First-principles data

[DFT (PBEsol)] PdAg2Cd (#139): average volume per atom = 17 Å³ per atom